Calculations on HfVO4 (P-4m2) with GGA-PBE yield a mean atomic volume of 10.4 Å³/atom.
With PBE+D3(BJ), we obtain for tin chloride (SnCl$_{4}$) (No. 13) (biaxial ε$_{∥}$ = +0.8%, (001) plane) a mean atomic volume of 27.5 Å³/atom.
Calculations on PtNiGe2 (Pmc21) (+3.6% biaxial strain in the (001) plane) with GGA-PBEsol yield a mean atomic volume of 15.5 Å³/atom.
Calculations on barium titanium tantalum oxide (Ba$_{2}$TiTaO$_{6}$) (No. 123) with GGA-PBEsol yield a mean atomic volume of 13.1 Å³/atom.